compound & space group & functional & shear modulus G [GPa] & Young's modulus [GPa] \\
\hline
Cu2SiSe2S & Imm2 & r2SCAN+rVV10 & 31 & 82 \\